Computed values

In7GaGe7O24(CO4) (space group P1, #1), (10-1) slab by r²SCAN → surface energy per unit area 1.09 J/m²